Formula	Symmetry	Case	Theory	Remark	Result	experimental value
Pt9Si2Sb	P4/mmm	121Sb Mössbauer spectrum	DFT (r2SCAN)	-	Sb Mössbauer shift δ (w.r.t. InSb) 0.46 mm/s; eQV_zz(Sb) -2.47 mm/s; electric field gradient (EFG) Vzz at antimony nuclei 5.64 ×10²¹ V/m²; electric field gradient asymmetry η at the antimony nucleus 0.00	-
RbGeI3	Pnma	-	r2SCAN+rVV10 shifted to the HSE06 gap	-	static index of refraction (electronic only) 2.37; high-frequency dielectric constant 5.63; index of refraction at 589 nm 2.58; long-wavelength refractive-index anisotropy 0.105; birefringence at 589 nm 0.161; V-number 8.1	-
spinel Ni3O4	-	-	r2SCAN+U	-	incompressibility 197 GPa	-
Li2BeGeS4	No. 82	-	DFT (r2SCAN)	-	volume per atom 18.4 Å³ per atom	-
Mg5Ag4Zn2	P-1	-	DFT (r2SCAN)	-	elastic constant C45 -0.4 GPa; elastic constant C46 0.0 GPa; elastic constant C56 13.1 GPa	-
Sc6Ga2C	No. 225	-	DFT (r2SCAN)	-	number of electrons in occupied 3d states per Sc atom 1.8; centre of gravity of the occupied Sc 3d states with respect to the Fermi energy -1.81 eV; number of electrons in occupied 4s states per Ga atom 1.3; centre of gravity of the occupied Ga 4s states with respect to the Fermi energy -6.48 eV; number of electrons in occupied 4p states per Ga atom 2.9; centre of gravity of the occupied Ga 4p states with respect to the Fermi energy -1.92 eV	-
Zr3Zn	Pm-3n	-	DFT (r2SCAN)	-	incompressibility 100 GPa	-
AgPdSe2	No. 166	-	DFT (r2SCAN)	-	CIELAB lightness 89; colour parameter a* -3; CIELAB b* 8; CIE 1976 a,b chroma 8	-
TaW8	I4/mmm	-	DFT (r2SCAN)	-	calculated band gap 0.00 eV	-
Co2NiPt	No. 119	-	DFT (r2SCAN)	-	site-projected magnetic moment of Ni 0.84 μ_B; site-projected magnetic moment of Pt 0.40 μ_B	-
AgAt	No. 216	-	r2SCAN+rVV10	-	pressure coefficient of the band gap dE_g/dP -34.0 meV/GPa; calculated volumetric deformation potential of the energy gap 1.03 eV; calculated V(∂Eg^dir/∂V) 1.03 eV; bulk modulus 30.2 GPa	-
YbFe2P2	No. 139	-	hybrid DFT (HSE06)	-	calculated band gap 0.00 eV	-
B11 TiAg	P4/nmm	-	DFT (r2SCAN)	-	ε2 at 3 eV excluding the intraband (Drude) term 9.3; ε2 at 5 eV excluding the intraband (Drude) term 5.8	-
Na3YNp2S6	No. 12	-	DFT (r2SCAN)	-	closest Y–S contact distance 2.76 angstrom; closest Np–S contact distance 2.82 angstrom; closest Na–S contact distance 2.92 angstrom	-
Sr2SiS4	No. 40	-	r2SCAN+rVV10	-	energy above the ground-state hull 26 meV atom⁻¹; cohesive energy of the solid 4.82 eV atom⁻¹; ρ 3.17 g/cm^3	Sr2SiS4 (monoclinic, P21/m): density 3.23 g/cm³ (X-ray density)
Rb3PrPm2Te6	No. 12	-	r2SCAN+rVV10	4f levels left out	calculated band gap 1.54 eV	-
La2CoGe2	C2/m	-	DFT (r2SCAN)	-	G-modulus 41.0 GPa; E 102 GPa; negative ratio of transverse to axial strain 0.25; ρ 6.75 g/cm^3; bulk modulus 65.8 GPa; universal anisotropy index (5G_V/GR + KV/KR − 6) 0.35	-
Mg4PtAu	No. 123	-	DFT (r2SCAN)	-	volume per atom 20.9 Å³ per atom	-
LaSbO4	P21/c	-	DFT (r2SCAN)	-	electric field gradient (EFG) Vzz at lanthanum nuclei 18.1 ×10²¹ V/m²; electric field gradient asymmetry η at the lanthanum nucleus 0.50; abs(CQ) for La 89.9 MHz; position of the highest-frequency peak in the lanthanum NQR spectrum 18.8 MHz; electric field gradient (EFG) Vzz at antimony nuclei 7.28 ×10²¹ V/m²; electric field gradient asymmetry η at the antimony nucleus 0.06	-
La4RhInGe4	C2/m	-	DFT (r2SCAN)	-	number of electrons in occupied 5d states per La atom 2.1; centre of gravity of the occupied La 5d states with respect to the Fermi energy -2.18 eV; number of electrons in occupied 4f states per La atom 0.2; centre of gravity of the occupied La 4f states with respect to the Fermi energy -1.56 eV; number of electrons in occupied 4d states per Rh atom 8.3; centre of gravity of the occupied Rh 4d states with respect to the Fermi energy -2.46 eV	-
MnFe2	No. 12	-	DFT (r2SCAN)	-	orbital-resolved DOS at EF for Mn 3d (eV⁻¹ per Mn atom) 0.53; orbital-resolved DOS at EF for Fe 3d (eV⁻¹ per Fe atom) 0.55	-
TiTa2O6	No. 12	-	r2SCAN+U	-	average partial charge on titanium by Bader partitioning 2.10 e; average partial charge on tantalum by Bader partitioning 2.83 e; average partial charge on oxygen by Bader partitioning -1.29 e	-
RbInI3	No. 2	-	r2SCAN+rVV10	-	I 5p-band center vs. VBM (occupied states) -1.45 eV	-
Ba2HfSnO6	No. 225	-	DFT (r2SCAN)	-	number of electrons in occupied 5p states per Ba atom 5.9; Ba 5p-band center vs. VBM (occupied states) -10.39 eV; number of electrons in occupied 5d states per Hf atom 1.9; Hf 5d-band center vs. VBM (occupied states) -2.72 eV; number of electrons in occupied 5s states per Sn atom 0.6; Sn 5s-band center vs. VBM (occupied states) -6.25 eV	-